Computed values

Calculations on intermetallic Pd2CuAl3 (space group P4/mmm, #123) with WC yield a N(E) within ~0.2 eV of EF of 0.275 states/eV per atom.
Calculations on intermetallic Co5Pd (space group P-3m1, #164) with LAK yield a N(E) within ~0.2 eV of EF of 0.701 states/eV per atom, a spin polarization near EF of -64.03 % and a largest single-site spin moment (m_max) of 2.036 Bohr magnetons.
With BEEF-vdW, we obtain for intermetallic LaSc2Ni (space group P4/mmm, #123) a N(E) within ~0.2 eV of EF of 1.224 states/eV per atom and an average Fermi velocity of 2.888 10⁵ m/s.
Calculations on LiZrRuAs (space group F-43m) (on the lattice of LiZrRuSb) with LDA (VWN) yield a N(E) within ~0.2 eV of EF of 0.115 states/eV per atom.
Calculations on intermetallic Ni2AuIn (space group P4/mmm, #123) (with the lattice vectors of Pd2AuIn) with LAK yield a N(E) within ~0.2 eV of EF of 0.619 states/eV per atom, a spin polarization near EF of -41.01 % and a largest single-site spin moment (m_max) of 0.754 Bohr magnetons.
Calculations on BaCdGa (space group P63/mmc) with r²SCAN yield a N(E) within ~0.2 eV of EF of 0.932 states/eV per atom.
With r2SCAN+rVV10, we obtain for intermetallic ZrTi3Au4 (space group P4mm, #99) a N(E) within ~0.2 eV of EF of 0.512 states/eV per atom.
Calculations on intermetallic Ti5Rh3 (space group Im-3m, #229) with r2SCAN+rVV10 yield a N(E) within ~0.2 eV of EF of 1.130 states/eV per atom.
Calculations on intermetallic Zr2Hf3Ir (space group R-3m, #166) with r²SCAN yield a N(E) within ~0.2 eV of EF of 0.975 states/eV per atom.
Calculations on AlB2 (aluminum diboride) (space group P6/mmm, #191) with PBEsol+SOC yield a N(E) within ~0.2 eV of EF of 0.124 states/eV per atom.
With r²SCAN, we obtain for TiAl2 (space group Cmmm) a N(E) within ~0.2 eV of EF of 0.404 states/eV per atom, a direction-averaged Drude plasma frequency of 3.549 eV and a direction-averaged resistivity scaling figure of merit (ρ0λ) of 19.54 10⁻¹⁶ Ω m².
With HISS, we obtain for CuAl2-type In2Cu a N(E) within ~0.2 eV of EF of 0.259 states/eV per atom.
Calculations on intermetallic BaCuSn3 (space group I4mm, #107) (biaxially strained by -0.5% in the (100) plane) with GGA-PBEsol yield a N(E) within ~0.2 eV of EF of 0.270 states/eV per atom, a strain energy per atom of 0.389 meV/atom and an average in-plane stress (tensile positive) of -0.406 GPa.
Calculations on intermetallic Nb2Mo3 (space group C2/m, #12) with BLYP yield a N(E) within ~0.2 eV of EF of 0.617 states/eV per atom.
Calculations on intermetallic Ag4Al3 (space group Immm, #71) (biaxially strained by +2% in the (001) plane) with r2SCAN+SOC yield a N(E) within ~0.2 eV of EF of 0.264 states/eV per atom.
With GGA-PBEsol, we obtain for intermetallic Au3Cu5 (space group Cmmm, #65) (pressurized to 9 GPa) a N(E) within ~0.2 eV of EF of 0.277 states/eV per atom.